crystal; space group; theory; remark; maximum local magnetic moment [μ_B]; saturation magnetization [T]; unsigned degree of spin polarisation at EF [%]; E(lowest non-FM order) − E(FM) [meV per magnetic atom]
Mo₂O₇Si; P2, No. 3; r2SCAN+rVV10; the magnetic order is undecided; 0.42; 0.03; 42; 2